First-principles data

## bismuth(III) telluride [R-3m], two-dimensional crystal, 1L
PBE+D3(BJ) results
cleavage energy: 0.46 J/m^2

## In2Ga2Se3Te [Pm], two-dimensional crystal, 1L
PBE+D3(BJ) results
cleavage energy: 0.30 J/m^2

## Cd2AsBr [R3m], two-dimensional crystal, 2L
PBE+D3(BJ) results
cleavage energy: 0.30 J/m^2

## PbGeCTe [R3m], two-dimensional crystal, 3L
LDA results
cleavage energy: 0.41 J/m^2